Computed values

LaGa2(0001) deposited on ferroelectric orthorhombic ZrO2(100) / r²SCAN+rVV10 with HSE06 band edges (remark: this method failed a lab check: a barrier's change between two metals on one substrate) / Schottky barrier Φ_n 0.83 eV / Schottky barrier Φ_p 4.67 eV
a-Ti0.8Tm0.2O1.9/4H-SiC / r²SCAN with hybrid band edges (remark: a learned potential made the glass; this method failed a lab check: barrier for electrons; 4f levels left out) / electron barrier height -0.331 eV
TaSi2 on top of Si(110), with interfacial Se / r²SCAN with HSE06 band edges (remark: this method failed its lab check) / Schottky barrier Φ_n 0.24 eV / Schottky barrier Φ_p 0.88 eV
NiSb2(110) deposited on ZnAl2O4(110) / r²SCAN+rVV10 with HSE06 band edges (remark: this method failed a lab check: a barrier's change between two metals on one substrate) / Schottky barrier Φ_n 2.40 eV / Schottky barrier Φ_p 3.64 eV